Simulation summary

Formula; Symmetry; System; Functional; Electron work function [eV]
orthorhombic InY2N; Cmcm; (001) slab, thickness t = 9.6 Å; r2SCAN; 3.0
rhombohedral NiPt2Ge4; R-3m; (11-20) slab, thickness t = 5.9 Å; HSE06; 4.8
Ir4Al; I4/m; (100) surface, 9.0 Å film; LDA; 5.2
Ti5WRu6; Immm; (001) surface, 19.4 Å film; r2SCAN+SOC; 4.5